Calculated properties

We ran LDA on Te₂O₂SeS (space group Pm, No. 6) (remark: doubtful: the cell and its end members may not have kept one structure) and found that its mixing energy relative to TeOSe and TeOS in the P21/m structure is 2.516 meV atom⁻¹.